Simulation summary

compound  case  functional  remark  result
(001)-(2×1) surface of Ge, clean away from the reaction site  reaction CH3* → CH2* + H* (decomposition of an adsorbed fragment; the group's H moves to a surface Ge atom that is three or more bonds from its site) at the two atoms of one dimer (Ge-CH3 and Ge-H), cell cross-section 2.56 nm² parallel to the surface  RPBE//r2SCAN+rVV10  not checked against measurements  reaction energy (to the product, at the best site found) 0.96 eV
H loss from Ta(NH2)I5* to give Ta(NH)I5* and H* on the N-terminated (10-11) facet of epsilon-TaN  -  rev-vdW-DF2  this method puts whole depositions too far uphill; a pose with a barely broken bond is lower  reaction energy (each species adsorbed separately) -0.78 eV
reaction Ru(chd)(CO)3* + O* → Ru(CO)3* + cyclo[CH(O)CH2CH2CHCHCH]* on Ru(10-11)  chd: 1,3-cyclohexadiene  rev-vdW-DF2  this method puts whole depositions too far uphill; a ligand is bound by another atom than usual  reaction energy (each species adsorbed separately) 0.61 eV
CH3OH* → CH2OH* + H* on Mo(110) precovered with 1.8 CH2CHCHCH2/nm²  1.12 nm² of surface per periodic cell  rev-vdW-DF2  not checked against measurements; the layer has a lower arrangement that the search missed  reaction energy (each species adsorbed separately) -0.74 eV
amorphous Y2Si2O7  reaction Y-O + NH3 → Y-NH2 + H-O of one molecule with one Y-O bond, at one 2.3 Å bond picked as typical, with the attacked Y bonded to 7 O, and the leaving O to 1 Si and 3 Y at angles of 98°, 105° and 129° to the bond  PBE0-D3(BJ) on r2SCAN+rVV10 geometries  the same calculation in r2SCAN+rVV10 missed its lab check on reaction energies; a learned potential made the glass; other bonds change too; the search is unsure in glasses with a metal; the attacked bond doesn't fully break  reaction energy (from the free gas and the empty glass, negative if favourable) 1.96 eV
hydroxylated α-cristobalite SiO2(101) (single silanols, 4.9 OH/nm²)  reaction O-H* + ScCp3 → O-Sc(C5H5)2* + CpH (first ligand exchange), calculated in a cell of 1.63 square nanometers  r2SCAN+rVV10  not checked against measurements  reaction energy (from the separated reactants to the separated products) -1.08 eV; reaction energy (from the separated reactants to the separated products, at the best site found) -1.30 eV; reaction energy (from the separated reactants to the adsorbed products, before desorption) -1.66 eV; desorption energy of the gaseous product 0.58 eV
decomposition of CH3CH2OH* to CH2CH2OH* + H* over Rh(111) in the presence of coadsorbed cyclopentadienyl (Cp) at 1.9 nm⁻²  1.57 nm² of surface per periodic cell  optB88-vdW//rev-vdW-DF2  not checked against measurements  reaction energy (each species adsorbed separately) 0.09 eV
(001)-(2×1) surface of Si, clean away from the reaction site  reaction SiH2Cl* → SiH2* + Cl* (decomposition of an adsorbed fragment; the group's Cl moves to a surface Si atom that is three or more bonds from its site, and its Si atom bonds to a surface Si atom that is two bonds from its site) at the two atoms of one dimer (Ge-SiH2Cl and Ge-Cl), cell cross-section 2.36 nm² parallel to the surface  r2SCAN+rVV10  not checked against measurements; a state with two lone dangling bonds may have a lower, spin-polarized form; the reference surface relaxed to a lower form  reaction energy -0.64 eV
reaction SiF4* → SiF3* + F* on Si-terminated MnP-type RhSi(011) (axes b < a < c) precovered with 15.2 Si per nm²  1.58 nm² of surface per periodic cell  r2SCAN+rVV10//rev-vdW-DF2  not checked against measurements  reaction energy (each species adsorbed separately) -0.75 eV
anatase TiO2(001) with a terminal hydroxyl coverage of 4.7 OH/nm²  reaction O-H* + Si2Cl6 → O-Si(SiCl3)Cl2* + HCl (first ligand exchange; SiCl3 = trichlorosilyl), cell cross-section 1.28 nm² parallel to the surface  RPBE//r2SCAN+rVV10  not checked against measurements; other bonds change too  reaction energy (from the separated reactants to the separated products) 0.66 eV; reaction energy (from the separated reactants to the adsorbed products, before desorption) 1.12 eV; desorption energy of the gaseous product -0.46 eV
cyclo[C(CH3)(NCH3)N(CH3)SiH]_ads → cyclo[C(CH3)(NCH3)N(CH3)Si]_ads + H_ads at the nickel (111) surface  -  rev-vdW-DF2  not checked against measurements; a bond is so stretched that an adsorbate may be little more than its pieces  reaction energy (each species adsorbed separately) -0.58 eV
GeSe2 glass  reaction Ge-Se + NH3 → Ge-NH2 + H-Se of one molecule with one Ge-Se bond, lowest value found among bonds of this type  rev-vdW-DF2 on r2SCAN+rVV10 geometries  the same calculation in r2SCAN+rVV10 missed its lab check on reaction energies; a learned potential made the glass  reaction energy (from the free gas and the empty glass, negative if favourable) 0.11 eV
reaction Al(iPr-amd)I* → Al(iPr-amd)* + I* on Al-terminated Ni2Al3(10-11)  iPr-amd: N,N'-diisopropylacetamidinate  rev-vdW-DF2  this method puts whole depositions too far uphill  reaction energy (each species adsorbed separately) -0.02 eV
Si4O5N2 glass  reaction Si-O + HBr → Si-Br + H-O of one molecule with one Si-O bond, one bond chosen for a low TS, 1.62 Å long, coordination 2 O + 2 N at the attacked Si and 2 Si at the leaving O, angle at that O 132°  r2SCAN on r2SCAN+rVV10 geometries  the same calculation in r2SCAN+rVV10 missed its lab check on reaction energies; a learned potential made the glass; the attacked bond doesn't fully break  reaction energy (from the free gas and the empty glass, negative if favourable) 0.52 eV
*MoNBr + *H → *MoN + *HBr over Mo/N-terminated β-phase Mo2N(001)  -  optB88-vdW//rev-vdW-DF2  this method puts whole depositions too far uphill  reaction energy (each species adsorbed separately) 2.57 eV
β-Si3N4(0001) with 6.0 OH and 6.0 NH per nm²  reaction O-H* + WF6 → O-WF5* + HF (first ligand exchange), 1.50 nm² cell  HSE06-D3(BJ)//r2SCAN+rVV10 with a ωB97M-V cluster correction  not checked against measurements  reaction energy (from the separated reactants to the separated products) -0.20 eV; reaction energy (from the separated reactants to the adsorbed products, before desorption) -0.32 eV; desorption energy of the gaseous product 0.12 eV
reaction Si2Cl6* → 2 SiCl3* on Si-terminated C54-TiSi2(111) precovered with 8.8 Si per nm²  1.36 nm² of surface per periodic cell  r2SCAN+rVV10//rev-vdW-DF2  not checked against measurements  reaction energy (each species adsorbed separately) -1.20 eV
LaAlO3 glass  reaction La-O + HBr → La-Br + H-O of one molecule with one La-O bond, one typical reaction site, bond length 2.43 Å, first shell of the attacked La: 8 O, of the leaving O: 4 La at 103°, 105° and 110° to the bond  PBE0-D3(BJ) on r2SCAN+rVV10 geometries  the same calculation in r2SCAN+rVV10 missed its lab check on reaction energies; a learned potential made the glass; other bonds change too; the search is unsure in glasses with a metal; the molecule falls apart with no barrier; the attacked bond doesn't fully break; includes a lasting rearrangement of the glass  reaction energy (from the free gas and the empty glass, negative if favourable) 0.05 eV
ZnF2(110) with an extra ZnF2 formula unit  ligand transfer F* + AlCl(CH3)2 → CH3* + AlFCl(CH3), which hands CH3 to the added Zn atom (originally bonded to 5 F), simulation cell with a 1.65 nm² cross-section parallel to the surface  rev-vdW-DF2//r2SCAN+rVV10  not checked against measurements; a surface atom is also pulled from its site  reaction energy (from the separated reactants to the separated products) -0.98 eV; reaction energy (from the separated reactants to the adsorbed products, before desorption) -2.66 eV; desorption energy of the gaseous product 1.67 eV
(110) surface of silicon with one H atop every top-layer Si atom  etch step (*Si)(*SiH)SiI2 + I(g) → (*Si)SiI3 + *SiH• (I• breaking the Si-Si chain bond; once the site has reacted with 1 HI), simulation cell with a 1.25 nm² cross-section parallel to the surface  HSE06-D3(BJ)//r2SCAN+rVV10  not checked against measurements; other bonds change too; without the halogen atom's spin-orbit coupling  reaction energy (from the separated reactants to the product) -1.50 eV
HCHO* → HCO* + H* over the clean Al-terminated D023-ZrAl3(110) surface  -  rev-vdW-DF2  not checked against measurements  reaction energy (each species adsorbed separately) 0.35 eV
Pd(111) + 1.0 F nm⁻² (terrace)  etch step *Pd + *F → PdF(g) (the Pd is an adatom, and takes F from the terrace), simulation cell with a 1.05 nm² cross-section parallel to the surface  RPBE//r2SCAN+rVV10  not checked against measurements; its electronic state is in doubt  reaction energy (to the adsorbed products, before desorption) -0.28 eV
reaction SiHCl3* → SiHCl2* + Cl* on Ni-terminated δ-Ni2Si(100) (axes b < a < c) precovered with 13.4 Si per nm²  1.05 nm² of surface per periodic cell  rev-vdW-DF2  not checked against measurements; the surface itself rearranges  reaction energy (each species adsorbed separately) -1.40 eV
the reaction WOCl4* → WCl4* + O* on Si-terminated tetragonal WSi2(112) precovered with 14.5 Si per nm²  1.24 nm² cell  r2SCAN+rVV10//rev-vdW-DF2  this method puts whole depositions too far uphill; the surface itself rearranges; the layer rearranges into a lower form than its reference; an adsorbed state may be short-lived; the search may have missed a lower arrangement of the layer  reaction energy (each species adsorbed separately) -1.35 eV